Calculated properties

compound; space group; case; theory; remark; result; experiment
AlFe4VSi2; R-3m, No. 166; -; r2SCAN+rVV10; doubtful; average electron effective mass 2.06 m₀; -
RbBe2F5; C2; -; LDA; doubtful; directional harmonic mean hole mass ⟨1/m_h*⟩⁻¹ 4.734 m₀; -
Ga4Al2PAs5; Pmm2, No. 25; -; DD-RSH-CAM; -; calculated bandgap energy 1.95 eV; -
Zn5S4Te; I-4m2; -; r2SCAN; -; "a-axis lattice constant 3.929 Å; length of lattice vector c 27.48 Å; mass density 4.563 g/cc; mean nearest-neighbour (NN) spacing 2.377 Å"; -
Sr6S5Se; C2/m; +2.25% biaxial strain in the (001) plane, other dimensions held; r2SCAN+D3(BJ)-ATM; -; "energy relative to the unstrained structure 10.31 meV/atom; average of the two in-plane principal stresses (tension taken as positive) 2.525 GPa"; -
HfTiPd4Al2; P-6m2; -; PBEsol; -; "density of states within about 0.2 eV of the Fermi energy 0.665 states/eV per atom; shear modulus (VRH average) 49.63 GPa; Young's modulus (Voigt–Reuss–Hill average) 135.4 GPa; second-order elastic constant C11 253.3 GPa; second-order elastic constant C12 132.2 GPa; second-order elastic constant C13 112.6 GPa"; -
K2CuBr; Cmcm; -; PET-MAD-S 1.6 (machine-learned potential); -; formation energy -0.83 eV atom⁻¹; -
Ga2Au2ScCa; P-3m1, No. 164; same cell size and shape as SrScAu2Ga2; r2SCAN; -; min. optical phonon freq. at Γ (imag. as negative) 58.43 cm-1; -
karelianite (V2O3); -; under uniaxial strain of +2.4% in the [0001] direction; r2SCAN; doubtful: two programs disagree under PBEsol; spin polarization near E_F 100 %; -
GaZn3Mg4; P4/mmm, No. 123; -; SevenNet-l3i5 (machine-learned potential); -; "second-order elastic constant C44 15.07 GPa; VRH Poisson's ratio 0.430"; -
Ta2WV2; R-3m, No. 166; -; SevenNet-l3i5 (machine-learned potential); -; min. optical phonon freq. at Γ (imag. as negative) 102.9 cm-1; -
NbNiP2; P63/mmc, No. 194; -; r2SCAN+rVV10; -; calculated bandgap energy 0.00 eV; -
B3 BeTe; -; -; PBEsol; -; Γ-point frequency of the computational cell's topmost phonon branch 542.0 cm-1; -
Pd4VTa5; Cmmm, No. 65; -; r2SCAN; -; "mass density 14.12 g/cc; mean nearest-neighbour (NN) spacing 2.722 Å; a-axis lattice constant 4.582 Å; b 15.48 Å; length of lattice vector c 4.582 Å; mean nearest-neighbour (NN) distance of tantalum for a coordination number of 14 2.951 Å"; -
In2Zn3O6; R3m, No. 160; +3% equibiaxial strain in (0001); PBEsol; without LO-TO splitting; highest Γ-point phonon frequency 611 cm-1; -
Ba2HfO4; I4/mmm; -; evGW@r2SCAN; -; calculated direct band gap 5.400 eV; -
NaAuBaTeSe; P2; -1.6% uniaxial strain along [010]; MACE-MPA-0 (machine-learned potential); -; average volume per atom 33.9 Å³/atom; -
CaPbHf2O6; Imm2; -; HSE06; -; calculated direct band gap 4.662 eV; -
AlPS4; I-4; -; LDA; -; "second-order elastic constant C33 50.17 GPa; second-order elastic constant C44 34.80 GPa; VRH Poisson's ratio 0.246; v_L (polycrystal) 4.779 km s⁻¹; polycrystalline shear wave velocity 2.775 km s⁻¹; Debye characteristic temperature from elastic data 333.3 K"; -
CaF2; Fm-3m; +1.12% shear strain between [110] and [001]; HSE06; -; calculated bandgap energy 9.31 eV; unstrained CaF2 (Fm-3m): band gap 11.92 eV
ZnLiCsO2; I-4m2, No. 119; -; PBEsol; -; bulk modulus B 56 GPa; -
GeTe2; P21/c, No. 14; same cell size and shape as SiTe2; LDA; -; density of states within about 0.4 eV of the Fermi energy 0.229 states/eV per atom; -
Ca2SbN3; C2/c, No. 15; -; r2SCAN; -; formation energy -0.66 eV atom⁻¹; -
NaAgCdGeSe4; I-4; -; r2SCAN; -; "mass density 4.778 g/cc; mean nearest-neighbour (NN) spacing 2.505 Å; a-axis lattice constant 6.448 Å; length of lattice vector c 10.56 Å; mean nearest-neighbour (NN) distance of sodium for a coordination number of 4 2.898 Å; mean nearest-neighbour (NN) distance of silver for a coordination number of 4 2.659 Å"; -
In2AgSrGe; I4mm, No. 107; -; PBEsol; without LO-TO splitting; highest Γ-point phonon frequency 205 cm-1; -
Sr2B2S5; P1, No. 1; -; PBEsol; -; "mean clamped-ion dielectric constant 4.281; directionally averaged long-wavelength refractive index 2.069"; -
ZrBe2; P6/mmm, No. 191; -; MS-B86bl; -; formation energy -0.20 eV atom⁻¹; -
GaPGeS; P3m1, No. 156; -; LDA; -; calculated bandgap energy 0.37 eV; -
Sc2N; I41/amd; -; HSE06; -; min. optical phonon freq. at Γ (imag. as negative) 198.2 cm-1; -
Ru2Ni; P-3m1; -; PBEsol; -; formation energy 0.15 eV atom⁻¹; -
PbBaCl4; P4/mmm, No. 123; -; r2SCAN; without LO-TO splitting; highest Γ-point phonon frequency 202 cm-1; -
Al3W3Nb2TaTi3; Imm2, No. 44; +2% equibiaxial strain in (001); N12; -; min. optical phonon freq. at Γ (imag. as negative) 85.74 cm-1; -